Calculated properties

Calculations on LiMgPtAs (F-43m) (no spin) with r2SCAN yield a ρ of 8.05 g/cm3, an atomization energy per atom of 3.48 eV/atom and an electronic density of states at the Fermi level N(EF) of 0.30 per eV per atom.
Calculations on NaLi2BeAlS4 (#9) with r2SCANh yield a formation energy from the elements of -1.38 eV/atom.